DFT results

Crystal & Symmetry & Functional & Ce local moment [μ_B] \\
\hline
Cs$_3$Sr$_2$CeO$_6$ & C2/m & r2SCAN meta-GGA & 0.03 \\